First-principles data

Within DFT-PBEsol, AlY$_{3}$N$_{4}$ [P3m1, no. 156] (lattice parameters set to In$_{3}$AlN$_{4}$ values) is found to have a bulk modulus of 195 GPa.

cubic perovskite MnKF$_{3}$ was studied in MACE-MPA-0 (machine-learned potential) (remark: not the ground state), where its bulk modulus equals 58 GPa. As measured, it has a bulk modulus of 64.89 GPa (perovskite, single crystal, 298 K, adiabatic, ultrasonic pulse).

Within PET-OMat-S (machine-learned potential), CaBi2Pb [P4/mmm] is found to have a bulk modulus of 38 GPa.

Within DFT (LDA), Mn2PdAu [Fm-3m] (remark: not the ground state) is found to have a bulk modulus of 164 GPa.

Within MACE-MPA-0 (machine-learned potential), TaScO$_{4}$ [Pbcn, no. 60] is found to have a bulk modulus of 194 GPa.

Within PBE+D3, In2GaAl2Sb5 [R3m] is found to have a bulk modulus of 47 GPa.

body-centered cubic Nb was studied in DFT-PBE, where its bulk modulus equals 172 GPa. Experimentally, it has a bulk modulus of 170.2 GPa (bcc).

Within MACE-MPA-0 (machine-learned potential), Sn$_{2}$LaKO$_{6}$ [P4/mmm, no. 123] is found to have a bulk modulus of 148 GPa.

TiCrCuTe$_{4}$ [Ima2, no. 46] was studied in MACE-MPA-0 (machine-learned potential) (remark: doubtful), where its bulk modulus equals 55 GPa.

Ge3C [P-4m2] was studied in DFT-PBEsol, where its bulk modulus equals 106 GPa.

L12 PdFe$_{3}$ was studied in MACE-MPA-0 (machine-learned potential), where its bulk modulus equals 139 GPa.

Within DFT (r2SCAN), ordered Sc$_{0.75}$Ga$_{0.25}$N [P4/mmm, no. 123] (lattice parameters set to Sc$_{3}$InN$_{4}$ values) is found to have a bulk modulus of 159 GPa.

Within PET-OMat-S (machine-learned potential), ordered HfTa$_{0.5}$Nb$_{0.5}$C$_{2}$ [C2/m, no. 12] is found to have a bulk modulus of 263 GPa.

ordered Cd$_{0.5}$Zn$_{0.5}$Se [I$\bar{4}$2d, no. 122] was studied in DFT (LDA), where its bulk modulus equals 63 GPa.

WTa [Cmmm, no. 65] was studied in DFT-PBE, where its bulk modulus equals 247 GPa.

Hf3W3Al2C4 [P3m1] was studied in PET-OMat-S (machine-learned potential), where its bulk modulus equals 198 GPa.

Within DFT-PBEsol, wurtzite GaN is found to have a bulk modulus of 189 GPa. Experiment gives GaN (P63mc) a bulk modulus of 187 GPa (wurtzite, high-pressure X-ray diffraction).

Within PET-OMat-S (machine-learned potential), NbZrSi$_{2}$ [Pmc2$_{1}$, no. 26] is found to have a bulk modulus of 159 GPa.

Within PET-MAD-S 1.6 (machine-learned potential), B$_{2}$Al$_{3}$P$_{2}$As$_{3}$ [Imm2, no. 44] is found to have a bulk modulus of 91 GPa.

VC [Fm$\bar{3}$m, no. 225] (lattice parameters set to TiC values) was studied in PET-OMat-S (machine-learned potential), where its bulk modulus equals 175 GPa.

Within DFT-PBE, K4ZnBiAs [R3m] is found to have a bulk modulus of 13 GPa.

In$_{3}$P$_{2}$As [Imm2, no. 44] was studied in DFT (LDA), where its bulk modulus equals 67 GPa.

In$_{3}$BP$_{4}$ [P$\bar{4}$3m, no. 215] was studied in DFT-PBEsol, where its bulk modulus equals 82 GPa.

Within rVV10, PbAs$_{2}$S$_{2}$Te$_{2}$ [R$\bar{3}$m, no. 166] is found to have a bulk modulus of 40 GPa.

InMgRbP$_{2}$ [P$\bar{4}$m2, no. 115] was studied in PET-MAD-S 1.6 (machine-learned potential), where its bulk modulus equals 29 GPa.

TlYGe [Cmcm, no. 63] was studied in MACE-MPA-0 (machine-learned potential), where its bulk modulus equals 56 GPa.

Within PET-OMat-S (machine-learned potential), Cu5NiSn2 [Pmm2] is found to have a bulk modulus of 115 GPa.

Within GFN1-xTB (tight binding), ordered GaP$_{0.5}$As$_{0.5}$ [P3m1, no. 156] (lattice parameters set to Al$_{2}$PAs values) is found to have a bulk modulus of 92 GPa.

AlIn$_{2}$PSb$_{2}$ [I$\bar{4}$m2, no. 119] was studied in DFT (LDA), where its bulk modulus equals 56 GPa.

ordered Hf$_{0.4}$Zr$_{0.6}$O$_{2}$ [C2/m, no. 12] was studied in SevenNet-l3i5 (machine-learned potential), where its bulk modulus equals 238 GPa.

Within MACE-MPA-0 (machine-learned potential), ordered In$_{0.5}$GaAl$_{0.5}$O$_{3}$ [R3, no. 146] is found to have a bulk modulus of 186 GPa.

Within DFT-PBEsol, ordered In$_{0.5}$Sc$_{0.5}$N [P3m1, no. 156] (lattice parameters set to InAlN$_{2}$ values) is found to have a bulk modulus of 247 GPa.